Task: estimate the r2SCAN result for Ca3Gd4O9 (R3).
Answer: elastic stiffness C15 3.8 GPa

Task: estimate the r2SCAN+rVV10 result for C10H15ClN4O2S (P-1).
Answer: elastic stiffness C24 -2.0 GPa, elastic stiffness C25 -0.8 GPa, elastic stiffness C26 2.9 GPa, elastic stiffness C34 3.4 GPa, elastic stiffness C35 -6.7 GPa and elastic stiffness C36 -0.5 GPa

Q: What does r2SCAN give for Ti4CN2 (Cmcm)?
A: The elastic stiffness C11 is 496 GPa, the elastic stiffness C12 is 138 GPa, the elastic stiffness C13 is 118 GPa, the elastic stiffness C22 is 446 GPa, the elastic stiffness C23 is 172 GPa and the elastic stiffness C33 is 454 GPa.

Q: What does r2SCAN+U give for ferrous sulfite (R-3)?
A: The elastic stiffness C15 is 4.3 GPa.

Q: What does r2SCAN give for CuAuS (Cmcm)?
A: The elastic stiffness C11 is 135 GPa, the elastic stiffness C12 is 54.7 GPa, the elastic stiffness C13 is 42.5 GPa, the elastic stiffness C22 is 85.1 GPa, the elastic stiffness C23 is 68.4 GPa and the elastic stiffness C33 is 77.3 GPa.

Q: What does r2SCAN give for La2PdAuZn4 (Amm2)?
A: The elastic stiffness C44 is 13.2 GPa, the elastic stiffness C55 is 27.0 GPa and the elastic stiffness C66 is 43.7 GPa.

Q: What does r2SCAN give for Zr3CS3 (P21/m)?
A: The elastic stiffness C46 is -4.4 GPa.

Q: What does r2SCAN give for CeCoAl (C2/m)?
A: The elastic stiffness C44 is 64.0 GPa, the elastic stiffness C55 is 38.2 GPa, the elastic stiffness C66 is 65.9 GPa, the elastic stiffness C15 is -0.4 GPa, the elastic stiffness C25 is 11.5 GPa and the elastic stiffness C35 is -52.7 GPa.

Task: estimate the r2SCAN+U result for BiCrGeO5 (P-1).
Answer: elastic stiffness C11 187 GPa, elastic stiffness C12 83.1 GPa, elastic stiffness C13 70.8 GPa, elastic stiffness C22 247 GPa, elastic stiffness C23 83.2 GPa and elastic stiffness C33 207 GPa

Q: What does r2SCAN give for LaNi4Al6 (P-6m2)?
A: The elastic stiffness C11 is 204 GPa, the elastic stiffness C12 is 91.3 GPa, the elastic stiffness C13 is 82.2 GPa, the elastic stiffness C33 is 215 GPa and the elastic stiffness C44 is 73.4 GPa.

Q: What does r2SCAN give for Ga4Sn (C2/m)?
A: The elastic stiffness C44 is 15.5 GPa, the elastic stiffness C55 is 12.8 GPa, the elastic stiffness C66 is 12.2 GPa, the elastic stiffness C15 is -3.5 GPa, the elastic stiffness C25 is -8.5 GPa and the elastic stiffness C35 is -3.4 GPa.

Q: What does r2SCAN give for CsCrO3Cl (Pnma)?
A: The elastic stiffness C44 is 3.8 GPa, the elastic stiffness C55 is 7.7 GPa and the elastic stiffness C66 is 10.8 GPa.

Q: What does r2SCAN+rVV10 give for MgGa2TeSe3 (P1)?
A: The elastic stiffness C24 is -4.6 GPa, the elastic stiffness C25 is -1.5 GPa, the elastic stiffness C26 is 0.9 GPa, the elastic stiffness C34 is -3.0 GPa, the elastic stiffness C35 is -3.7 GPa and the elastic stiffness C36 is 0.2 GPa.

Task: estimate the r2SCAN result for LuPtAl (Pnma).
Answer: elastic stiffness C44 74.7 GPa, elastic stiffness C55 21.1 GPa and elastic stiffness C66 46.4 GPa

Q: What does r2SCAN give for SrCa3Au (Cm)?
A: The elastic stiffness C46 is 0.0 GPa.

Task: estimate the r2SCAN result for Ca2Ir2Zn3 (C2/m).
Answer: elastic stiffness C11 97.8 GPa, elastic stiffness C12 35.1 GPa, elastic stiffness C13 37.6 GPa, elastic stiffness C22 155 GPa, elastic stiffness C23 89.2 GPa and elastic stiffness C33 114 GPa

Q: What does r2SCAN give for MgAg6Zn (P4/mmm)?
A: The elastic stiffness C11 is 148 GPa, the elastic stiffness C12 is 51.4 GPa, the elastic stiffness C13 is 86.7 GPa, the elastic stiffness C33 is 117 GPa, the elastic stiffness C44 is 47.6 GPa and the elastic stiffness C66 is 12.6 GPa.

Q: What does r2SCAN give for Lu3Y5O12 (P1)?
A: The elastic stiffness C44 is 71.7 GPa, the elastic stiffness C55 is 64.6 GPa, the elastic stiffness C66 is 64.5 GPa, the elastic stiffness C14 is 0.4 GPa, the elastic stiffness C15 is 0.4 GPa and the elastic stiffness C16 is -0.4 GPa.

Task: estimate the r2SCAN result for LaWBO6 (P21).
Answer: elastic stiffness C44 29.1 GPa, elastic stiffness C55 34.5 GPa, elastic stiffness C66 60.6 GPa, elastic stiffness C15 -8.7 GPa, elastic stiffness C25 -15.1 GPa and elastic stiffness C35 10.3 GPa

Q: What does r2SCAN give for Sc2Cu3Si (P63/mmc)?
A: The elastic stiffness C11 is 219 GPa, the elastic stiffness C12 is 79.0 GPa, the elastic stiffness C13 is 68.2 GPa, the elastic stiffness C33 is 258 GPa and the elastic stiffness C44 is 74.7 GPa.

Q: What does r2SCAN+rVV10 give for C3H5N4NaO6 (P21/c)?
A: The elastic stiffness C11 is 25.2 GPa, the elastic stiffness C12 is 12.5 GPa, the elastic stiffness C13 is 15.8 GPa, the elastic stiffness C22 is 41.3 GPa, the elastic stiffness C23 is 18.4 GPa and the elastic stiffness C33 is 35.9 GPa.

Q: What does r2SCAN give for Nb2Se (C2/m)?
A: The elastic stiffness C11 is 195 GPa, the elastic stiffness C12 is 76.5 GPa, the elastic stiffness C13 is 95.3 GPa, the elastic stiffness C22 is 235 GPa, the elastic stiffness C23 is 87.3 GPa and the elastic stiffness C33 is 208 GPa.

Q: What does r2SCAN give for Cr6BC3 (Amm2)?
A: The elastic stiffness C11 is 373 GPa, the elastic stiffness C12 is 90.7 GPa, the elastic stiffness C13 is 139 GPa, the elastic stiffness C22 is 480 GPa, the elastic stiffness C23 is 104 GPa and the elastic stiffness C33 is 400 GPa.

Task: estimate the r2SCAN result for Ti4PdCu (P4/mmm).
Answer: elastic stiffness C11 238 GPa, elastic stiffness C12 66.2 GPa, elastic stiffness C13 125 GPa, elastic stiffness C33 178 GPa, elastic stiffness C44 84.7 GPa and elastic stiffness C66 42.4 GPa

Task: estimate the r2SCAN result for KEuP3O9 (P-6c2).
Answer: elastic stiffness C11 59.5 GPa, elastic stiffness C12 26.4 GPa, elastic stiffness C13 32.8 GPa, elastic stiffness C33 62.5 GPa and elastic stiffness C44 8.2 GPa

Q: What does r2SCAN give for YAl7N8 (Cm)?
A: The elastic stiffness C11 is 300 GPa, the elastic stiffness C12 is 122 GPa, the elastic stiffness C13 is 125 GPa, the elastic stiffness C22 is 313 GPa, the elastic stiffness C23 is 126 GPa and the elastic stiffness C33 is 335 GPa.

Task: estimate the r2SCAN result for AuAs2Te (P2/m).
Answer: elastic stiffness C46 -17.3 GPa

Q: What does r2SCAN give for AgGaAl4 (P21/m)?
A: The elastic stiffness C44 is 26.0 GPa, the elastic stiffness C55 is 29.6 GPa, the elastic stiffness C66 is 30.4 GPa, the elastic stiffness C15 is -7.5 GPa, the elastic stiffness C25 is 7.2 GPa and the elastic stiffness C35 is 3.4 GPa.

Q: What does r2SCAN give for Y2Mg3Co2 (Cmmm)?
A: The elastic stiffness C44 is 32.3 GPa, the elastic stiffness C55 is 39.8 GPa and the elastic stiffness C66 is 28.3 GPa.

Task: estimate the r2SCAN result for ScTa5C5 (C2/m).
Answer: elastic stiffness C46 -3.7 GPa

Task: estimate the r2SCAN result for Lu2Pd2Pb (P4/mbm).
Answer: elastic stiffness C11 139 GPa, elastic stiffness C12 72.4 GPa, elastic stiffness C13 82.0 GPa, elastic stiffness C33 118 GPa, elastic stiffness C44 37.2 GPa and elastic stiffness C66 30.9 GPa

Q: What does r2SCAN+rVV10 give for C14H14CoN8O2 (P21/c)?
A: The elastic stiffness C11 is 20.2 GPa, the elastic stiffness C12 is 11.0 GPa, the elastic stiffness C13 is 10.7 GPa, the elastic stiffness C22 is 42.1 GPa, the elastic stiffness C23 is 18.3 GPa and the elastic stiffness C33 is 21.0 GPa.